Calculated properties

Q: What does r²SCAN+rVV10 with HSE06 band edges give for Fm-3m thorium dioxide (111)/Fm-3m strontium fluoride (111)?
A: The valence offset (film less substrate) is 3.00 eV and the conduction offset (film less substrate) is -0.0392 eV.

Task: estimate the r²SCAN+rVV10 with HSE06 band edges result for I4/mmm barium orthoplumbate (001)/P4_2/mnm titanium dioxide (100), fit 2.
Answer: valence offset (film less substrate) 2.20 eV and conduction offset (film less substrate) 1.24 eV

Q: What does r²SCAN+rVV10 with HSE06 band edges give for Fm-3m magnesium stannide (110)/Fd-3m silicon (100), fit 4?
A: The valence offset (film less substrate) is 0.566 eV and the conduction offset (film less substrate) is -0.509 eV.

Task: estimate the r²SCAN+rVV10 with HSE06 band edges result for P-3m1 zirconium diselenide (0001)/Pa-3 magnesium ditelluride (110).
Answer: valence offset (film less substrate) -0.337 eV and conduction offset (film less substrate) -1.23 eV

Task: estimate the r²SCAN+rVV10 with HSE06 band edges result for P6_3/mmc BaAgSb (10-10)/Fm-3m potassium bromide (100).
Answer: valence offset (film less substrate) 5.02 eV and conduction offset (film less substrate) -0.145 eV

Q: What does r²SCAN+rVV10 with HSE06 band edges give for P4/nmm bismuth oxybromide (001)/Pm-3m strontium titanate (100)?
A: The valence offset (film less substrate) is -1.44 eV and the conduction offset (film less substrate) is -1.98 eV.

Task: estimate the r²SCAN+rVV10 with HSE06 band edges result for P63/mmc InSe(0001) on P42/mmc PtS(101).
Answer: valence offset (film less substrate) 0.146 eV and conduction offset (film less substrate) -0.299 eV

Q: What does r²SCAN+rVV10 with HSE06 band edges give for Pnma NdRhO3 (001)/F-43m cadmium telluride (110) (remark: 4f levels left out)?
A: The valence offset (film less substrate) is -0.399 eV and the conduction offset (film less substrate) is 0.572 eV.